Simulation summary

[PBEsol] HfZrCN (R3m), Mo substituting for Hf, 1 in 7: lattice parameter a = 3.229 Å, unit-cell edge length c = 15.84 Å, doped-site bond distance d_avg, averaged over the 6 nearest neighbours = 2.271 Å, relative change in volume per atom = -1.056 %
[PBEsol] YAl₂Ge₂ (No. 164), Ga_Ge center, 1/12 substitution: lattice parameter a = 4.215 Å, unit-cell edge length c = 6.598 Å, doped-site bond distance d_avg, averaged over the 4 nearest neighbours = 2.515 Å, relative change in volume per atom = 0.062 %
[PBE] TiTaNbC₃ (No. 156), Mo_Nb center, 1/4 substitution: lattice parameter a = 3.132 Å, unit-cell edge length c = 7.647 Å, doped-site bond distance d_avg, averaged over the 6 nearest neighbours = 2.218 Å, relative change in volume per atom = -0.701 %
[PBEsol] NbWGeSi₃ (No. 38): lattice parameter a = 4.609 Å, cell length b = 4.604 Å, unit-cell edge length c = 8.074 Å, D_calc = 8.405 g cm⁻³, average nearest-neighbor distance = 2.650 Å, shortest interatomic distance d_min = 2.639 Å
[r2SCAN] TiTaSi₄ (No. 5), Sc_Ti center, 1/5 substitution: lattice parameter a = 3.550 Å, cell length b = 13.82 Å, unit-cell edge length c = 3.584 Å, doped-site bond distance d_avg, averaged over the 10 nearest neighbours = 2.698 Å, relative change in volume per atom = 1.377 %
[PBEsol] FePtSi4 (R-3m): lattice parameter a = 3.794 Å, D_calc = 7.124 g cm⁻³, average nearest-neighbor distance = 2.308 Å, shortest interatomic distance d_min = 2.243 Å
[PBEsol] PtPd₂NiSi₄ (No. 99), -2.4% biaxial strain in the (001) plane: lattice parameter a = 3.232 Å, unit-cell edge length c = 10.02 Å
[PBE] Ti2CdPb (Pmmm), In substituting for Cd, 1 in 8: lattice parameter a = 3.082 Å, cell length b = 4.244 Å, unit-cell edge length c = 6.097 Å, doped-site bond distance d_avg, averaged over the 12 nearest neighbours = 3.034 Å, relative change in volume per atom = 0.318 %
[PBEsol] L10 NiPt (P4/mmm): lattice parameter a = 2.681 Å, unit-cell edge length c = 3.566 Å
[r2SCAN] ordered Ta₀.₅Nb₀.₅P (No. 44), Ti_Ta center, 1/9 substitution: lattice parameter a = 3.321 Å, cell length b = 3.335 Å, unit-cell edge length c = 11.44 Å, doped-site bond distance d_avg, averaged over the 6 nearest neighbours = 2.520 Å, relative change in volume per atom = -0.217 %
[PBEsol] PdNiGe₂ (No. 26): lattice parameter a = 3.457 Å, cell length b = 6.009 Å, unit-cell edge length c = 5.565 Å, D_calc = 8.916 g cm⁻³, average nearest-neighbor distance = 2.392 Å, shortest interatomic distance d_min = 2.364 Å
[r2SCAN] Ta₂W₃Ge₂Si₈ (No. 42), Bi_Ge center, 16.7% Bi doping: lattice parameter a = 4.638 Å, cell length b = 23.16 Å, unit-cell edge length c = 8.040 Å, doped-site bond distance d_avg, averaged over the 10 nearest neighbours = 2.769 Å, relative change in volume per atom = 1.736 %